First-principles data

r2SCAN meta-GGA gives Y2Ga6Al [P-3m1] a V/N of 18.8 A^3/atom.